Computed values

PBE run on Cd2SSe [P3m1, trigonal], +3% (11-20) biaxial strain finished: E_strained − E_unstrained = 11.60 meV atom⁻¹, avg. in-plane stress (+ = tension) = 2.210 GPa
r2SCAN run on B4P2AsSb [Pmm2, orthorhombic], under uniaxial strain of +2% in the [001] direction, other dimensions fixed finished: E_strained − E_unstrained = 4.791 meV atom⁻¹, axial stress under uniaxial loading (tensile positive) = 5.738 GPa
SevenNet-0 (machine-learned potential) run on Fe2SeTe [Pmmn], -2.4% uniaxial strain along [001] (remark: doubtful: it relaxed to a cell whose proportions differ from the given one's by over 8%) finished: E_strained − E_unstrained = 1.066 meV atom⁻¹, axial stress under uniaxial loading (tensile positive) = -0.885 GPa
PET-OMAD-S (machine-learned potential) run on C, nanosheet, uniaxial strain of -2% in the sheet plane, transverse to the shortest primitive vector finished: E_strained − E_unstrained = 11.16 meV atom⁻¹, σ2D (uniaxial, tensile positive) = -6.885 N/m